- α-quartz SiO2 in P3221, Ir on Si's site, net spin 2 μB at charge +1 and 3 μB at charge 0, in a metastable form at charge +1: r2SCAN ΔQ in the one-dimensional configuration coordinate diagram (+1/0) 3.87 amu^½ Å, largest single-atom relaxation between charge states +1 and 0 0.34 angstrom
- monoclinic HfO2 in P21/c, Pd on Hf's site, net spin 1 μB at charge -1 and 0 μB at charge -2, in a metastable form at charge -1: HSE06 ΔQ in the one-dimensional configuration coordinate diagram (-1/-2) 5.37 amu^½ Å, largest single-atom relaxation between charge states -1 and -2 0.44 angstrom